Calculated properties

ScMnGe in #129
functional: r²SCAN
volume scaling exponent of the magnetic moment: 0.84
K: 88.3 GPa

NaSb(PO4)2 in #12
functional: r2SCAN shifted to the HSE06 gap
static index of refraction (electronic only): 1.64
high-frequency relative permittivity: 2.69
refractive index at 589 nm: 1.66
long-wavelength Δn: 0.058
birefringence at a wavelength of 589 nm: 0.065
Abbe coefficient: 51

Ir5PtAl6 in Cmmm
functional: r²SCAN
electron occupation of the 5d subshell per iridium atom: 8.2
iridium 5d band centre (filled states only, Fermi level at zero): -3.72 eV
electron occupation of the 5d subshell per platinum atom: 9.0
platinum 5d band centre (filled states only, Fermi level at zero): -4.80 eV
electron occupation of the 3p subshell per aluminum atom: 2.1
aluminum 3p band centre (filled states only, Fermi level at zero): -5.40 eV

RbNpSbO6 in #74
functional: r²SCAN
shortest Sb–O distance: 1.96 Å
shortest Np–O distance: 2.03 Å
shortest Rb–O distance: 3.04 Å

Li2FeW2O8 in #2
functional: HSE
theoretical band gap E_g: 2.67 eV

V12PtSi3 in #47
functional: r²SCAN
D(E_F): 0.98 per eV per atom

Sr3CaCu4O8 in Pmmm
functional: r²SCAN
elastic stiffness constant C44: 119 GPa
elastic stiffness constant C55: 48.5 GPa
elastic stiffness constant C66: 52.7 GPa

Ag3Mg2(PO4)3 in #15
functional: HSE
theoretical band gap E_g: 1.11 eV

CaPt2Bi2 in #11
functional: r2SCAN+rVV10
lightness in the CIE L*a*b* color space: 75
CIELAB a*: 4
CIE 1976 b* coordinate: 2
C* value in CIELAB color space: 4

AcTiO2N in #4
functional: r²SCAN
mean Bader charge on actinium atoms: 2.22 e
mean Bader charge on titanium atoms: 2.18 e
mean Bader charge on oxygen atoms: -1.38 e
mean Bader charge on nitrogen atoms: -1.63 e

Sr6BiSb2As in P21/c
functional: r2SCAN + spin-orbit coupling
r2SCAN E_g w/ SOC: 0.88 eV

Gd2YMg3Pd2Au in Amm2, 155Gd Mössbauer spectrum
functional: r²SCAN
δ(Gd) relative to the SmPd3 source: 0.22 mm/s
nuclear quadrupole coupling constant of gadolinium: 1.49 mm/s
electric field gradient V_zz at Gd: 3.40 ×10²¹ V/m²
(V_xx − V_yy)/V_zz at the Gd site: 0.77